First-principles data

Crystal; Symmetry; Case; Method; Remark; Result; measured
ZrHf₃N₄; I4/mmm; -; DFT (PBEsol); -; phonon-limited resistivity at 300 K 12 μΩ cm; -
NaCuC2; P4/mmm; +1% biaxial strain in the (110) plane; DFT (PBEsol); -; "energy relative to the unstrained cell 2.600 meV/atom; mean in-plane stress, positive in tension 2.397 GPa"; -
WMoS4; P-6m2; -2% uniaxial strain along [11-20]; rev-vdW-DF2; -; lowest optical phonon at the zone centre (negative if imaginary) 28.75 cm⁻¹; -
Ti₂VMoN₂; Imm2; under uniaxial strain of -1% in the [001] direction; HISS+SOC; -; density of states within about 0.2 eV of the Fermi level 0.379 states/eV per atom; -
Zr₆Nb; R3̄; -; DFT (PBEsol); -; bulk modulus 99 GPa; -
Y₃PtAg₂; P4/mmm; -; r²SCAN+SOC; -; calculated band gap 0.0 eV; -
tetragonal SrMoO₄; -; (001) in-plane biaxial strain of +1.5%; r2SCAN meta-GGA; -; strain normal to the (001) plane -1.238 %; -
ZrTaO₄F; P222₁; -; DFT (PBEsol); doubtful: two programs disagree under PBEsol; mean electron effective mass 1.47 m_e; -
BiNbO₄; C2/c; (001)-plane biaxial strain: +2%, cell clamped out of plane; DFT-LDA; -; calculated band gap 2.7 eV; unstrained BiNbO4 (phase not stated): band gap = 3.5 eV
La₃In₂Ga; P3̄m1; -; mBEEF; -; volume 29 Å³/atom; -
ZrAl₂; P6/mmm; under uniaxial strain of -1.5% in the [11̄00] direction; DFT (PBEsol); -; volume 18 Å³/atom; -
ZrTaN₂; P3̄m1; -; PET-OMAD-S (machine-learned potential); -; "elastic constant C44 177.9 GPa; Poisson's ratio (Hill average) 0.245; longitudinal speed of sound in a polycrystal 6.655 km/s; transverse speed of sound in a polycrystal 3.867 km/s; elastic Debye temperature 568.3 K"; -